Calculated properties

At the SOGGA level, a neutral vacancy on the Ga sublattice (V_Ga) (site 2 of 3) in MgLa2Au3Ga4 (space group P-4m2) (simulation box of 30 atoms) shows an electronic DOS in a window of about ±0.4 eV centered on the Fermi energy of 0.563 states/eV per atom.
At the r2SCAN meta-GGA level, Al incorporated on the Zn sublattice (Al_Zn) in Pt2CuZn (space group P4/mmm) (1 in every 8 substituted) (remark: doubtful: the average over energy may be far from the value at the Fermi level itself, and can even change the other way) shows an electronic DOS in a window of about ±0.4 eV centered on the Fermi energy of 0.472 states/eV per atom.
At the HSE06 hybrid DFT level, Zn incorporated on the Ag sublattice (Zn_Ag) in PtAg3 (space group Pm-3m) (1 in every 24 substituted) shows an electronic DOS in a window of about ±0.4 eV centered on the Fermi energy of 0.206 states/eV per atom.
According to DFT (PBEsol), a neutral vacancy on the Si sublattice (V_Si) (next to 5 Pt, 2 Si and 1 Ti) in TiPt3Si3Ge (space group Pm) (simulation box of 32 atoms) has an electronic DOS in a window of about ±0.4 eV centered on the Fermi energy of 0.477 states/eV per atom.
According to r2SCAN meta-GGA, Hf6CO2 (space group P-31m) has an electronic DOS in a window of about ±0.4 eV centered on the Fermi energy of 0.639 states/eV per atom, an arithmetic mean of the Voigt and Reuss shear moduli of 84.69 GPa, an isotropic Young's modulus in the Voigt–Reuss–Hill (VRH) scheme of 219.6 GPa, a c11 of 304.0 GPa, a c12 of 121.0 GPa and a c13 of 113.2 GPa.
According to DFT (PBEsol), a neutral vacancy on the In sublattice (V_In) in Nb4InC2O (space group P-6m2) (simulation box of 32 atoms) has an electronic DOS in a window of about ±0.4 eV centered on the Fermi energy of 0.424 states/eV per atom.
At the r2SCAN meta-GGA level, a neutral vacancy on the La sublattice (V_La) in LaNi3Cu2 (space group P6/mmm) (simulation box of 36 atoms) shows an electronic DOS in a window of about ±0.4 eV centered on the Fermi energy of 0.803 states/eV per atom.
According to BEEF-vdW, Ti4Pd5Zn (space group P4/mmm) has an electronic DOS in a window of about ±0.4 eV centered on the Fermi energy of 1.059 states/eV per atom.
At the r2SCAN meta-GGA level, Ta incorporated on the Hf sublattice (Ta_Hf) in HfTi4N5 (space group I4/mmm) (1 in every 5 substituted) shows an electronic DOS in a window of about ±0.4 eV centered on the Fermi energy of 0.411 states/eV per atom.
According to DFT (PBEsol), NbPtGe (space group Pnma) has an electronic DOS in a window of about ±0.4 eV centered on the Fermi energy of 0.640 states/eV per atom.
According to r2SCAN meta-GGA, In incorporated on the Si sublattice (In_Si) in NbCoSi (space group P4/nmm) (1 in every 8 substituted) has an electronic DOS in a window of about ±0.4 eV centered on the Fermi energy of 0.470 states/eV per atom.
At the DFT-LDA level, As substituting for Ge (site 2 of 7) in SnGe6 (space group Imm2) (1 in 24) shows an electronic DOS in a window of about ±0.4 eV centered on the Fermi energy of 0.159 states/eV per atom.
At the HSE06 hybrid DFT level, Sr3Zn2Al7 (space group C2/m) shows an electronic DOS in a window of about ±0.4 eV centered on the Fermi energy of 0.303 states/eV per atom.
At the HSE06 hybrid DFT level, IrAgCu2Al4 (space group P3m1) shows an electronic DOS in a window of about ±0.4 eV centered on the Fermi energy of 0.191 states/eV per atom.
According to rev-vdW-DF2, Hf2NiP (space group P-1) has an electronic DOS in a window of about ±0.4 eV centered on the Fermi energy of 0.638 states/eV per atom.
At the vdW-DF3-opt2 level, Nb6SnS8 (space group P-3) shows an electronic DOS in a window of about ±0.4 eV centered on the Fermi energy of 0.343 states/eV per atom.
According to vdW-DF3-opt1, Zn incorporated on the Ga sublattice (Zn_Ga) in Ca5InGa2 (space group I4/mcm) (Zn doping level: 25%) has an electronic DOS in a window of about ±0.4 eV centered on the Fermi energy of 0.878 states/eV per atom.
According to HSE12, a neutral Zr antisite on the Nb site (Zr_Nb) in Zr3Nb2Ge3 (space group P63/mcm) (simulation box of 32 atoms) has an electronic DOS in a window of about ±0.4 eV centered on the Fermi energy of 0.383 states/eV per atom.
At the MS0 level, As incorporated on the Al sublattice (As_Al) in AlB2 (space group P6/mmm) (1 in every 18 substituted) shows an electronic DOS in a window of about ±0.4 eV centered on the Fermi energy of 0.106 states/eV per atom.
At the HSE06 hybrid DFT level, Sn incorporated on the Ta sublattice (Sn_Ta) in a sheet of PtTa2Se6 (1 in every 6 substituted) shows an electronic DOS in a window of about ±0.4 eV centered on the Fermi energy of 0.148 states/eV per atom.
According to DFT (PBEsol), Mg incorporated on the Zn sublattice (Mg_Zn) in LaPt2Zn2 (space group P2/m) (1 in every 12 substituted) has an electronic DOS in a window of about ±0.4 eV centered on the Fermi energy of 0.478 states/eV per atom.
At the MS1 level, RuB (space group P-6m2) shows an electronic DOS in a window of about ±0.4 eV centered on the Fermi energy of 0.272 states/eV per atom.
At the MS1 level, In incorporated on the Si sublattice (In_Si) (next to 2 Nb, 9 Si and 3 Ta) in TaNb2Si6 (space group C222) (1 in every 24 substituted) shows an electronic DOS in a window of about ±0.4 eV centered on the Fermi energy of 0.306 states/eV per atom.
At the DFT (PBEsol) level, Li incorporated on the Cu sublattice (Li_Cu) in TiCu3 (space group P63/mmc) (1 in every 18 substituted) shows an electronic DOS in a window of about ±0.4 eV centered on the Fermi energy of 0.885 states/eV per atom.